DFT results

* Ti2Mo4Co7 (space group R3m): MACE-MPA-0 (machine-learned potential) average volume per atom 12.7 Å³ per atom
* Mo2CoNiSi2 (space group R-3m, rhombohedral), -1% biaxial strain in the (0001) plane: PBEsol out-of-plane strain normal to (0001) 1.339 %